Calculated properties

According to DFT-LDA, LaY5O9 [Cm] has a theoretical smallest direct gap of 3.845 eV.